Computed values

Within r2SCAN+rVV10, a (100) slab in vacuum with 8 cation layers cleaved from bulk rock-salt AlN (space group Fm-3m) ((2×2) surface cell of 32 Å², 3 H2O adsorbed per side) (remark: not checked against measurements; it may have no barrier to the lower form; only metastable) is found to have a surface excess stress parallel to the cell edge of length 5.70 Å (positive values indicate tension) of 2.26 N/m, a transverse surface stress (90° to the 5.70 Å cell axis, tensile > 0) of 3.43 N/m and an abs. shear surface stress (along the 5.70 Å cell axis) of 0.00 N/m.